Within harmonic transition-state theory on r2SCAN+rVV10//rev-vdW-DF2, the reaction SiH3N(CH3)2* → SiH2N(CH3)2* + H* on Si-terminated tetragonal MoSi2(112) precovered with 6.5 Br per nm² (1.24 nm² cell) (remark: the same calculation in rev-vdW-DF2 missed its lab check on clean surfaces' barriers; the surface itself rearranges; the layer rearranges into a higher form than its reference, and a lower one may exist; the layer has a lower arrangement that the search missed; may be too fast, as any rise to the separated fragments isn't counted) is found to have a 200 °C forward rate constant, log10(k/s⁻¹) of 2.5, a 300 °C forward rate constant, log10(k/s⁻¹) of 4.5 and a 400 °C forward rate constant, log10(k/s⁻¹) of 6.0. RuCl4 + Al → RuCl3 + AlCl (all species adsorbed on Al/Ru-terminated RuAl(110)) was studied in harmonic transition-state theory on optB88-vdW//rev-vdW-DF2 (remark: the same calculation in rev-vdW-DF2 missed its lab check on barriers), where its log₁₀(k1/s⁻¹), forward step, per site with θ = 1 for each adsorbed reactant, T = 200 °C equals 6.7, its log₁₀(k1/s⁻¹), forward step, per site with θ = 1 for each adsorbed reactant, T = 300 °C equals 7.9, its log₁₀(k1/s⁻¹), forward step, per site with θ = 1 for each adsorbed reactant, T = 400 °C equals 8.8 and its common logarithm of the rate constant of the back reaction in s⁻¹ per site, at 300 °C and unit coverages equals 6.6. the reaction Ru(EtCp)(dmpd)* → Ru(EtCp)* + dmpd* on Ru(0001) precovered with 7.5 NH per nm² (1.59 nm² cell, dmpd: 2,4-dimethylpentadienyl) was studied in harmonic transition-state theory on r2SCAN+rVV10//rev-vdW-DF2 (remark: the same calculation in rev-vdW-DF2 missed its lab check on clean surfaces' barriers; the layer has a lower arrangement that the search missed; DFT didn't follow the whole path; may be too fast, as any rise to the separated fragments isn't counted), where its 200 °C forward rate constant, log10(k/s⁻¹) equals -6.4, its 300 °C forward rate constant, log10(k/s⁻¹) equals -3.1, its 400 °C forward rate constant, log10(k/s⁻¹) equals -0.8 and its log10 of the reactive sticking coefficient at 300 °C, neglecting site blocking by the layer equals -11.5. Within harmonic transition-state theory on r2SCAN+rVV10//rev-vdW-DF2, CH3CH2OH* → CH3CH2O* + H* on Mo(110) precovered with 5.3 I/nm² (1.12 nm² of surface per periodic cell) (remark: the same calculation in rev-vdW-DF2 missed its lab check on clean surfaces' barriers; the layer rearranges into a higher form than its reference, and a lower one may exist) is found to have a 200 °C forward rate constant, log10(k/s⁻¹) of 8.8, a 300 °C forward rate constant, log10(k/s⁻¹) of 9.5, a 400 °C forward rate constant, log10(k/s⁻¹) of 10.0 and a common logarithm of the rate constant of the back reaction in s⁻¹ per site, at 300 °C and unit coverages of 0.6. the elementary step CH3CH2I* → CH2CH2I* + H* on the Rh(111) surface precovered by 2.5 Me-amd nm⁻² (1.57 nm² cell, Me-amd: N,N'-dimethylacetamidinate) was studied in harmonic transition-state theory on rev-vdW-DF2 (remark: this method missed its lab check on clean surfaces' barriers; may be too fast, as any rise to the separated fragments isn't counted; a reactant or product has no intact minimum), where its 200 °C forward rate constant, log10(k/s⁻¹) equals 3.4, its 300 °C forward rate constant, log10(k/s⁻¹) equals 5.0, its 400 °C forward rate constant, log10(k/s⁻¹) equals 6.2 and its log10 of the reactive sticking coefficient at 300 °C, neglecting site blocking by the layer equals -2.4. the reaction Ir(hfac)(CO)2* → Ir(CF3C(O)CC(CF3)O)(CO)2* + H* on Ir(211) precovered with 5.5 H per nm² (1.82 nm² cell, hfac: hexafluoroacetylacetonate) was studied in harmonic transition-state theory on rev-vdW-DF2 (remark: this method missed its lab check on clean surfaces' barriers; may be too fast, as any rise to the separated fragments isn't counted), where its 200 °C forward rate constant, log10(k/s⁻¹) equals 0.5, its 300 °C forward rate constant, log10(k/s⁻¹) equals 2.7, its 400 °C forward rate constant, log10(k/s⁻¹) equals 4.3 and its log10 of the reactive sticking coefficient at 300 °C, neglecting site blocking by the layer equals 0.0. the surface reaction Hf(NH2)Br2(ads) → Hf(HBr)(NH)Br(ads) on HfN(100) with Hf/N termination was studied in harmonic transition-state theory on RPBE//rev-vdW-DF2 (remark: the path's real top is probably higher; probably too high; only an estimate, as no saddle converged), where its 200 °C forward rate constant, log10(k/s⁻¹) equals -5.6, its 300 °C forward rate constant, log10(k/s⁻¹) equals -2.1, its 400 °C forward rate constant, log10(k/s⁻¹) equals 0.4 and its 300 °C reverse rate constant, log10(k/s⁻¹) equals 13.1.